- monoclinic hafnium oxide, W(Hf) defect, total spin moment of 1 μB in the +1 charge state and 2 μB in the 0 charge state: HISS (remark: such values missed their lab check) reorganisation energy λ for q = +1, starting at the q = 0 equilibrium geometry 1.04 eV, Huang-Rhys parameter for charge state +1, from the relaxed geometry of charge state 0 19, effective mode energy in charge state +1, one-dimensional +1/0 configuration coordinate 48 meV, reorganisation energy λ for q = 0, starting at the q = +1 equilibrium geometry 1.08 eV, Huang-Rhys parameter for charge state 0, from the relaxed geometry of charge state +1 20, effective mode energy in charge state 0, one-dimensional +1/0 configuration coordinate 47 meV